Calculations on CrNi$_{7}$ in #225 with DFT-PBEsol yield an a-axis lattice constant of 6.959 Å.
Calculations on Br substituting for O in La2C2N4O in C2/c (1 in 6) with DFT-HSE06 yield an a-axis lattice constant of 13.71 Å, a cell parameter along the b axis of 6.245 Å, a lattice constant c of 6.334 Å, a mean distance between the dopant and its 4 nearest neighbours of 2.906 Å and a volumetric strain based on volume per atom of 4.029 %.
With DFT-r2SCAN, we obtain for B$_{2}$LaO$_{6}$Sc in #148 an a-axis lattice constant of 4.978 Å and a lattice constant c of 16.52 Å.
With DFT-HSE06, we obtain for Pb$_{6}$S$_{2}$Se$_{3}$Te in #164 an a-axis lattice constant of 4.355 Å and a lattice constant c of 21.36 Å.
Calculations on a W-on-Si substitution (4-fold site) in benitoite-type BaO$_{9}$Si$_{4}$ (1 of 8 replaced) with DFT-HSE06 yield an a-axis lattice constant of 6.489 Å, a lattice constant c of 9.536 Å, a mean distance between the dopant and its 4 nearest neighbours of 1.923 Å and a volumetric strain based on volume per atom of 3.687 %.
With DFT-r2SCAN, we obtain for a Pt-on-Ti substitution in O$_{3}$RuTi in #11 (1 of 8 replaced) an a-axis lattice constant of 5.319 Å, a cell parameter along the b axis of 3.194 Å, a lattice constant c of 7.277 Å and a volumetric strain based on volume per atom of 1.536 %.
With DFT-HSE06, we obtain for a Zn-on-Cd substitution in a sheet of cadmium(II) bromide (CdBr$_{2}$) (1 of 12 replaced) an a-axis lattice constant of 4.012 Å, a geometric thickness (center to center of the outermost atoms) of 3.108 Å, a mean distance between the dopant and its 6 nearest neighbours of 2.657 Å and a ΔA$_{atom}$/A$_{atom}$ of -1.060 %.
With DFT-r2SCAN, we obtain for Ga substituting for Zn in CaZnO2 in P3121 (1 in 9) an a-axis lattice constant of 5.427 Å, a lattice constant c of 6.374 Å, a mean distance between the dopant and its 4 nearest neighbours of 1.867 Å and a volumetric strain based on volume per atom of -0.037 %.
Calculations on a C-on-O substitution (6-fold site) in Cu$_{2}$O$_{3}$Sr in #65 (dopant: C, 8.33%) with DFT-r2SCAN yield an a-axis lattice constant of 3.975 Å, a cell parameter along the b axis of 11.35 Å, a lattice constant c of 3.603 Å, a mean distance between the dopant and its 2 nearest neighbours of 1.797 Å and a volumetric strain based on volume per atom of 2.660 %.
Calculations on P substituting for O in alpha-TeO2 in P41212 (6.25% P) with DFT-r2SCAN yield an a-axis lattice constant of 4.955 Å, a lattice constant c of 7.858 Å, a mean distance between the dopant and its 2 nearest neighbours of 2.511 Å and a volumetric strain based on volume per atom of 6.504 %.
With DFT-r2SCAN, we obtain for an Au-on-Ni substitution in Al$_{2}$FeNi in #123 (1 of 8 replaced) an a-axis lattice constant of 2.896 Å, a lattice constant c of 5.638 Å, a mean distance between the dopant and its 14 nearest neighbours of 2.721 Å and a volumetric strain based on volume per atom of 2.149 %.
With r2SCAN+rVV10, we obtain for Pb substituting for Tl in TlHCl2 in P21/m (1 in 8) an a-axis lattice constant of 3.810 Å, a cell parameter along the b axis of 4.976 Å, a lattice constant c of 10.43 Å, a mean distance between the dopant and its 9 nearest neighbours of 3.132 Å and a volumetric strain based on volume per atom of -0.802 %.
With DFT-r2SCAN, we obtain for a Ta-on-vanadium substitution in scheelite scandium vanadate (1 of 8 replaced) an a-axis lattice constant of 4.877 Å, a lattice constant c of 10.60 Å, a mean distance between the dopant and its 4 nearest neighbours of 1.868 Å and a volumetric strain based on volume per atom of 0.859 %.
With r2SCAN+D3(BJ), we obtain for Nb$_{2}$S$_{8}$SnTi in #8 an a-axis lattice constant of 13.05 Å, a cell parameter along the b axis of 3.450 Å, a lattice constant c of 12.13 Å, a mass density of 4.171 g/cm3, a mean nearest-neighbour distance of 2.456 Å and a lattice parameter β (conventional cell) of 117.5 degrees.
With DFT-r2SCAN, we obtain for a Pt-on-Ti substitution in AlCTi$_{2}$ MAX phase (dopant: Pt, 25%) an a-axis lattice constant of 3.108 Å, a lattice constant c of 13.23 Å, a mean distance between the dopant and its 3 nearest neighbours of 2.199 Å and a volumetric strain based on volume per atom of -0.143 %.
Calculations on a Pb-on-Si substitution in CaIr$_{2}$Si in #141 (1 of 8 replaced) with DFT-r2SCAN yield an a-axis lattice constant of 4.183 Å, a lattice constant c of 33.93 Å, a mean distance between the dopant and its 5 nearest neighbours of 2.663 Å and a volumetric strain based on volume per atom of 2.915 %.
Calculations on a Se-on-P substitution (site 2 of 2) in Ga$_{3}$NP$_{2}$ in #146 (1 of 8 replaced) with DFT-r2SCAN yield an a-axis lattice constant of 6.342 Å, a lattice constant c of 17.90 Å, a mean distance between the dopant and its 4 nearest neighbours of 2.543 Å and a volumetric strain based on volume per atom of 2.154 %.
Calculations on a Cd-on-Zn substitution in MgSnZn in #36 (1 of 8 replaced) with DFT-r2SCAN yield an a-axis lattice constant of 4.494 Å, a cell parameter along the b axis of 7.806 Å, a lattice constant c of 7.363 Å, a mean distance between the dopant and its 7 nearest neighbours of 2.892 Å and a volumetric strain based on volume per atom of 1.885 %.
Calculations on Hg$_{2}$Mg$_{2}$SeTe$_{3}$ in #8 with DFT-r2SCAN yield an a-axis lattice constant of 7.863 Å, a cell parameter along the b axis of 4.553 Å, a lattice constant c of 14.77 Å, a mass density of 5.726 g/cm3, a mean nearest-neighbour distance of 2.736 Å and a mean separation ⟨d⟩ between selenium and its 4 closest neighbors of 2.702 Å.
Calculations on boron nitride (BN) in #42 with r2SCAN+rVV10 yield an a-axis lattice constant of 2.504 Å, a cell parameter along the b axis of 6.532 Å, a lattice constant c of 4.329 Å, a mass density of 2.328 g/cm3, a mean nearest-neighbour distance of 1.444 Å and a mean separation ⟨d⟩ between nitrogen and its 3 closest neighbors of 1.444 Å. As measured, BN (zincblende, F-43m) has a density of 3.49 g/cm³ (ceramic, sintered compact).
With DFT-r2SCAN, we obtain for a Pb-on-As substitution in As$_{2}$FeZr$_{6}$ in #189 (1 of 6 replaced) an a-axis lattice constant of 7.581 Å, a lattice constant c of 3.577 Å, a mean distance between the dopant and its 9 nearest neighbours of 3.000 Å and a volumetric strain based on volume per atom of 2.216 %.
With DFT-r2SCAN, we obtain for Cd$_{6}$S$_{5}$Se in #8 an a-axis lattice constant of 21.80 Å, a cell parameter along the b axis of 4.195 Å and a lattice constant c of 6.827 Å.
With DFT-r2SCAN, we obtain for La2MnIr3P4 in P-4m2 an a-axis lattice constant of 4.202 Å and a lattice constant c of 9.502 Å.
With DFT-r2SCAN, we obtain for Ag$_{2}$Cu in #123 an a-axis lattice constant of 2.841 Å and a lattice constant c of 11.41 Å.